DFT results

tetragonal La2BiAlO6 in #123 was studied in DFT (PBE), where its formation enthalpy equals -2.3 eV/atom.

cubic MnFeIn4O8 in #216 (+2% isotropic strain within the (001) plane) was studied in DFT (PBEsol) (remark: not the ground state), where its magnetic moment equals 0.7 μ_B/atom.

In experiments on Zn0.5Ni0.5Fe2O4 (alloy, spinel, Fd-3m), the saturation moment per atom is 0.714 μB (low temperature). Within DFT (r2SCAN), rhombohedral ZnNiFe4O8 in #160 is found to have a magnetic moment of 1.6 μ_B/atom.

Within AM05, tetragonal KYHf2O6 in #121 is found to have a reciprocal of the direction-averaged inverse hole effective mass of 1.211 mₑ.